Calculated properties

HfTa$_3$C$_4$ (hafnium tantalum carbide) (C2/m) was studied in MACE-MPA-0 (machine-learned potential) (remark: without LO-TO splitting), where its highest phonon wavenumber at q = 0 (without LO–TO splitting) equals 702 1/cm. In2ScBN4 (R3m) was studied in PET-OMAD-S (machine-learned potential) (remark: without LO-TO splitting), where its highest phonon wavenumber at q = 0 (without LO–TO splitting) equals 1167 1/cm. TaRu4Al3 (P4/mmm) was studied in hybrid DFT (HSE06) (remark: without LO-TO splitting), where its highest phonon wavenumber at q = 0 (without LO–TO splitting) equals 363 1/cm. SrPtCd6 (P4/mmm) was studied in MACE-MPA-0 (machine-learned potential) (remark: without LO-TO splitting), where its highest phonon wavenumber at q = 0 (without LO–TO splitting) equals 136 1/cm. Ti$_4$Mg$_3$ intermetallic (I4/mmm) was studied in EAM (force field) (remark: without LO-TO splitting), where its highest phonon wavenumber at q = 0 (without LO–TO splitting) equals 290 1/cm. Within HSE06+D3(BJ), C16H22Br6F2As2Sn (P-1) (remark: without LO-TO splitting) is found to have a highest phonon wavenumber at q = 0 (without LO–TO splitting) of 3236 1/cm. Ta$_3$NbSi$_2$ (tantalum niobium silicide) (Cmcm) was studied in PET-OMAD-S (machine-learned potential) (remark: without LO-TO splitting), where its highest phonon wavenumber at q = 0 (without LO–TO splitting) equals 398 1/cm. Br4 I2 K2 Te1 (C2/m) was studied in PET-MAD-S 1.6+D3(BJ) (machine-learned potential) (remark: without LO-TO splitting), where its highest phonon wavenumber at q = 0 (without LO–TO splitting) equals 194 1/cm. Within PET-OMAD-S (machine-learned potential), Al4 As1 In3 P6 (R3m) (remark: without LO-TO splitting) is found to have a highest phonon wavenumber at q = 0 (without LO–TO splitting) of 447 1/cm. Within SevenNet-l3i5 (machine-learned potential), GdCuAl$_4$Ge$_2$ (gadolinium copper aluminum germanide) (R$\bar{3}$m) (remark: without LO-TO splitting) is found to have a highest phonon wavenumber at q = 0 (without LO–TO splitting) of 270 1/cm. Within rVV10, C$_4$H$_{12}$Br$_4$FeAs (F$\bar{4}$3m) (remark: without LO-TO splitting) is found to have a highest phonon wavenumber at q = 0 (without LO–TO splitting) of 3072 1/cm. Within DFT (PBEsol), Co5Al4Sn (P4/mmm) (remark: without LO-TO splitting) is found to have a highest phonon wavenumber at q = 0 (without LO–TO splitting) of 415 1/cm.